First-principles data

[DFT (PBEsol)] c-BN: lattice constant a = 3.608 Å, D_calc = 3.511 g/cm³, average nearest-neighbor distance ⟨dNN⟩ = 1.562 Å, average distance between B and its 4 nearest neighbours = 1.562 Å [experiment: a = 3.615 Å (zincblende, 298 K), density = 3.48 g/cm³ (cubic, theoretical full density)]
[DFT (PBEsol)] Zr2IrAuSn2 (R3m), Fe substituting for Ir, 1 in 4: lattice constant a = 4.494 Å, cell length c = 21.91 Å, doped-site bond distance d_avg, averaged over the 8 nearest neighbours = 2.645 Å, volume change per atom = -1.153 %